Formula; Space group; Case; Functional; Remark; Nuclear quadrupole coupling constant (NQCC) of gallium-69 [MHz]; Voronoi atomic spin population ρ [electrons]
monoclinic Ga2O3; -; calcium at the gallium position complexed with aluminum at the gallium position, charge +1, spin 1, on the Ga site with 6 O at a mean 2.00 Å and the Ga site with 6 O at a mean 2.00 Å, about C1 symmetry, nucleus: Ga with 4 O at 1.80 to 1.92 Å, 3.86 Å from the atom with the most spin; DD-PBE0 on HSE06 geometries; -; 38.3; -0.005
hexagonal GaN; -; potassium at the gallium position, charge +1, spin 3/2, about Cs symmetry, nucleus: Ga with 4 N at 1.93 to 1.95 Å, 1.95 Å from the atom with the most spin; DD-PBE0 on HSE06 geometries; "a state with opposed spins is lower; the ground state is unsure"; 20.0; -0.007
ZnGaInO4; #10; lithium at the zinc position complexed with lithium at the zinc position, Ga and Zn ordered in rows, charge -1, spin 1/2, about Cs symmetry, nucleus: Ga with 4 O at 1.84 to 1.86 Å, 2.64 Å from the atom with the most spin; r2SCAN on HSE06 geometries; -; -11.4; -0.004
alpha-Al2O3; -; nitrogen at the oxygen position complexed with gallium at the aluminum position, charge +2, spin 1/2, about C1 symmetry, nucleus: Ga with 5 O at 1.82 to 2.13 Å, part of the defect, 2.64 Å from the atom with the most spin; DD-PBE0 on HSE06 geometries; -; 32.0; 0.003